HSE06 run on intact Si-O bond near the interface of HfO₂/SiO₂ on Si-strained Si₀.₇₅Ge₀.₂₅(001), 1.7 Å into the amorphous SiO2 from interface 1, the upper (001) face of Si0.75Ge0.25 against SiO2, total charge 0, reaction: among the atoms of Si-O + H2O, a step that breaks Hf-O and O-H and forms O-H and Si-O (remark: one path at one site in one model; a more direct path may be much lower; an end point may not be fully relaxed; not checked against measurements) finished: energy of the transition state relative to the neutral site alone and H2O in the gas = 1.53 eV